## Mg2ThO4 [P4/nmm]
r2SCAN+U results
energy of formation: -3.44 eV per atom